DFT results

W4S4Te3Se (Cm, #8), -1.6% uniaxial deformation along [010] | optB88-vdW (remark: doubtful: the gap is so narrow that the bands may be crossed or inverted) | computed smallest direct gap 0.305 eV
C8H6O4S2W (P-1, #2), at 3 GPa | rev-vdW-DF2 | computed smallest direct gap 1.654 eV